First-principles data

compound	space group	theory	result
Zn₂Rh₄FeGe	P4/mmm, #123	r2SCAN meta-GGA	calculated band gap Eg 0.0 eV
PtPdLa₂Ge₄	Amm2, #38	r2SCAN meta-GGA	ρλ along the worst axis 41.8 ×10⁻¹⁶ Ω m²